Computed values

formula & space group & case & functional & remark & result \\
\hline
fluorine-passivated α-Al₂O₃(0001) with 15.3 fluorine atoms per nm² & - & ligand transfer F* + TiCl4 → Cl* + TiFCl3, which hands Cl to a top Al atom (originally bonded to 3 O and 3 F; already with 2 Cl in place of as many F), cell area 1.37 nm² & RPBE//r2SCAN+rVV10 & r2SCAN+rVV10 missed its lab check on barriers; a higher saddle may lie on the way; a lower path may exist; a surface atom is also pulled from its site; the saddle may be that of another motion & E_a (relative to an intermediate) 1.41 eV; E_TS relative to the separated reactants 1.53 eV; backward barrier from the adsorbed product state 1.49 eV \\
rutile TiO₂ & - & point defect Ni_Ti, charge -1, spin 1/2, about C2h symmetry, nucleus: O with 2 Ti at 1.87 to 2.02 Å and 1 Ni at 1.91 Å, 1.91 Å from the atom with the most spin, mean of 4 alike & DD-PBE0 on HSE06 geometries & - & ¹⁷O Fermi contact term -10.0 MHz; ¹⁷O anisotropic hfi parameter (A∥ − a)/2 1.93 MHz; e²qQ/h for ¹⁷O -5.41 MHz; N↑ − N↓ in the atom's Voronoi cell -0.019 electrons \\
alpha-cristobalite SiO₂ (101) surface carrying 4.9 × 10¹⁴ single silanols/cm² & - & band of the O-C stretch of CH3 bonded to O (one mode per cell) at the reacting site after the step O-H* + SiMe3(OMe) → O-SiMe2(OMe)* + CH4, simulation cell of 1.6 nm² & rev-vdW-DF2 & such values missed their lab check in r2SCAN+rVV10; the product may have lower forms & harmonic normal-mode frequency 1026 1/cm \\
CHOH on Rh(111) with 3.0 preadsorbed PF₃ per nm² & - & A = 1.01 nm² & rev-vdW-DF2 & an adsorbed state may be short-lived & minimum adsorbate–surface C–Rh distance 2.06 Å; d(C–H) in the adsorbate 1.11 Å; d(C–O) in the adsorbate 1.35 Å; d(O–H) in the adsorbate 0.99 Å \\
gaseous HfCl3(NCO) & - & name: trichloro(isocyanato)hafnium & binary-encounter-Bethe (BEB) theory on G0W0 levels//ωB97X-D3(BJ) & not checked against measurements & total electron ionization cross section at 12 eV 0.0372 Å²; total electron ionization cross section at 15 eV 1.93 Å²; total electron ionization cross section at 20 eV 6.18 Å²; total electron ionization cross section at 30 eV 12.1 Å²; total electron ionization cross section at 50 eV 16.9 Å²; total electron ionization cross section at 70 eV 18.0 Å² \\
ordered Mg₀.₅Zn₀.₅Se & P4̄m2 & point defect Si_Mg, atomically ordered alloy & r2SCAN+rVV10 with HSE06 band edges & the host's gap may be too narrow & (2+/0) thermodynamic transition level above the valence band edge 1.97 eV; (2+/0) thermodynamic transition level below the conduction band edge 0.98 eV \\
AlN(0001), with OH on three in four of the top Al atoms and H2O on the rest & - & etch step *Al + *OH + HCl(g) → *Al-Cl + H2O(g) (HCl turning OH into H2O), 1.00 nm² cell & HSE06-D3(BJ)//r2SCAN+rVV10 & one edge is a state of the slab's back; other bonds change too; the polar slab has an unscreened field; the surface is metastable, as it has a lower form & calculated HOMO–LUMO gap of the thin slab after the step (including surface states, any gaseous product removed) 3.96 eV; E_HOMO of the reacted slab (E_vac = 0, any gas product removed) -7.74 eV; lowest unoccupied energy level of the slab relative to vacuum after the reaction step and removal of any gaseous product -3.78 eV \\
amorphous In-Zn oxide (In:Zn = 1:3) & - & Zn atom (bonded to 4 O at 1.90 to 2.03 Å) (the higher in coupling of 2 such), defect-free, quenched sample 7 & r2SCAN with semicore states & such values missed their lab check; a learned potential made the glass; the sign means little, as η is near 1 & ⁶⁷Zn quadrupolar coupling constant C_Q 16.4 MHz \\
monoclinic HfO₂ & P2₁/c & S_O-Al_Hf pair, charge state +3, 3-fold coordinated O site, C1 symmetry & PBEsol at r2SCAN's lattice & - & average distance between the defect S atom and 2 neighboring O atoms 1.591 Å \\
the gas-phase ion-pair formation e⁻ + AsMe2(OiPr) → AsMe(OiPr)⁺ + CH3⁻ + e⁻ & - & - & ωB97M-V//ωB97X-D3(BJ) & not checked against measurements & thermochemical onset at 0 K 9.73 eV \\
A-type La₂O₃ & - & Hᵢ-Hᵢ pair, charge 0, C2h symmetry, local vibrational mode: the 3rd highest of 4, mainly a rattling of the whole H2 molecule & DFT (r2SCAN) & - & mode frequency (harmonic) 720 1/cm \\
amorphous In-Ga oxide (In:Ga = 1:5) & - & O atom (neighbours Ga at 1.84 Å (which has 4 O), Ga at 1.89 Å (4 O), In at 2.10 Å (6 O)), defect-free, quenched sample 2, 1 eV broadening, energy scale calibrated to ZnO's measured peak & LAK with a full core hole on r2SCAN geometries & not checked against measurements; a learned potential made the glass & O K-edge XAS peak cross-section (1st of 3 peaks) 1.07 Mb; O K-edge XAS peak cross-section (peak 2 of 3) 0.87 Mb; O K-edge absorption cross section at the 3rd of 3 peaks 0.39 Mb \\
β-Si₃N₄(0001) carrying 6.0 F nm⁻² and 6.0 NH nm⁻² & - & surface F atom (bonded to Si, and to Zr of the adsorbate; level with the adsorbate-free surface's top heavy atom) beside intact adsorbed ZrCl4, adsorption density 0.67 nm⁻² & HSE06 ΔSCF on r2SCAN+rVV10 geometries & its lab check passed, but had no case like this & binding energy E_b of the fluorine 1s level with respect to the vacuum level of the surface without adsorbates (calibrated to one measured line) 692.42 eV \\
amorphous In-Ga oxide (In:Ga = 3:1) & - & In atom (bonded to 6 O; 3.56 Å from the defect) at interstitial H (charge -1; as H on metal; nearest metals In at 1.8 Å, In at 2.3 Å, Ga at 2.4 Å, Ga at 2.6 Å and Ga at 2.9 Å) & HSE06 on r2SCAN geometries & such values missed their lab check, which had only other elements; a learned potential made the glass; it may ionize in a larger cell; usually not the lowest form at this charge & ¹¹⁵In NQCC (C_Q) 164 MHz \\
Si(100)-(2×1):H,OH with one of each on every dimer and all OH along the same edge of the row & - & Sn atom (bonded to 4 Cl, and to O of the surface) of intact adsorbed SnCl4, adsorption density 0.85 nm⁻² & r2SCAN ΔSCF on r2SCAN+rVV10 geometries & not checked against measurements; the surface is metastable, as it has a lower form; at best metastable, as a reacted form is lower & initial-state contribution to the Sn 3d5/2 core-level shift relative to Sn bonded to 4 Cl in gas-phase SnCl₄ -0.87 eV \\
GaN & - & Mg_Ga-Cd_Ga pair, overall spin moment 1 μB when the defect charge is -1, 0 μB when it is -2 & DFT (r2SCAN) & the pair isn't bound at some charges; such values missed their lab check & luminescence band width at 0 K for capture of an electron by the defect with charge -1 0.35 eV; PL band width W(0 K) for hole capture by the -2 state 0.29 eV \\
SiH₃N(CH₃)₂* → N(CH₃)₂* + SiH₃* on C54-TiSi₂(111) (Si-terminated) with 5.9 I/nm² preadsorbed & - & A = 1.36 nm² & rev-vdW-DF2 & this method missed its lab check on clean surfaces' barriers; the layer has a lower arrangement that the search missed; the surface itself rearranges; any barrier to entering the layer is left out & E_TS relative to the gas-phase reactant 0.05 eV \\
gaseous GeF2(NH2)2 & - & name: diaminodifluorogermane & binary-encounter-Bethe (BEB) theory on G0W0 levels//ωB97X-D3(BJ) & this method missed its lab check & peak electron-impact TICS 10.2 Å² \\
a-HfO₂-coated a-InGa₃Zn₂O₈ & - & O vacancy (charge +2; 2.0 Å into the amorphous HfO2 from the interface; nearest its centre are O at 2.2 Å, O at 2.2 Å and Hf at 2.3 Å) in a stack & PBEsol on HSE06 geometries & atoms' shifts narrowly missed their lab check; one small model of the interface & defect-induced O 1s core-level binding energy shift (initial-state approximation, single atom at 2.2 Å from the defect centre, lower-valued of 2 groups there) 0.43 eV; initial-state contribution to the defect-induced O 1s binding-energy shift ΔE_B of an individual atom 2.2 Å from the defect center (algebraically higher of 2 distinct shifts at that distance) 0.61 eV; Hf 4f ΔBE due to the defect (initial state, single atom, r = 2.3 Å from the defect centre) 0.51 eV; Hf 4f ΔBE due to the defect (initial state, single atom, r = 2.4 Å from the defect centre) 0.32 eV; change in O 1s binding energy on introducing the defect (initial-state model, single-atom value, 3rd highest among 3 kinds of site 2.5 Å from the defect centre) 0.37 eV; initial-state contribution to the defect-induced O 1s binding-energy shift ΔE_B of an individual atom 2.5 Å from the defect center (algebraically 2nd highest of 3 distinct shifts at that distance) 0.50 eV \\
amorphous phase of In-Ga-Zn-O with 1:3:6 cation stoichiometry & - & In atom (bonded to 4 O; 2.79 Å from the defect) at interstitial H (charge +1; as a hydroxyl; nearest metals Zn at 2.5 Å, Ga at 2.7 Å, In at 2.8 Å, Zn at 3.0 Å and Zn at 3.1 Å) & HSE06 on r2SCAN geometries & such values missed their lab check, which had only other elements; a learned potential made the glass & ¹¹⁵In NQCC (C_Q) -156 MHz \\
reaction Ti(CH3)2Cp2(g) + 6 Al(CH3)2Cl(g) + 13/2 H2(g) → Al3Ti(s) + 3 Al(CH3)Cl2(g) + 2 CpH(g) + 11 CH4(g) & - & - & ωB97M(2) with measured sublimation enthalpies and rev-vdW-DF2's formation energy of the solid & the same calculation in ωB97M-V missed its lab check & change in enthalpy on reaction, ΔH, at 298 K -5.62 eV \\
reaction AlH(CH3)2* → AlH(CH3)* + CH3* on Al-terminated γ-TiAl(110) precovered with 4.4 N(CH3)2 per nm² & - & A = 1.37 nm² & harmonic transition-state theory on RPBE//rev-vdW-DF2 & the layer rearranges into a higher form than its reference, and a lower one may exist; only an estimate, as no saddle converged; further bonds break past the saddle & log10 of the reverse rate coefficient in s⁻¹ per surface site at 300 °C, for unit coverages of the reacting species -0.8; log10 of the reactive sticking coefficient at 300 °C, neglecting site blocking by the layer -18.6 \\
uncoated TiC(100) substrate & - & ordered monolayer of the amine C12H27N (R-NH2 → RNH2*, R = dodecyl), molecules packed at 3.57 per nm², 1 to a cell & BEEF-vdW on rev-vdW-DF2 geometries & this kind of calculation missed its lab check; such changes were mostly too negative & work function shift relative to the uncoated surface -1.96 eV \\
an O vacancy near the interface of HfO2 on GaAs(110) & - & 0.0 Å into the GaAs from interface 1, the upper (110) face of GaAs against HfO2, at a site bonded to 1 Ga + 1 Hf & hybrid DFT (HSE06) & one site in one model; this method missed its lab check; includes rebonding & offset ΔQ of the potential energy minima in the configuration coordinate diagram, 0/-2 14.0 amu^½ Å \\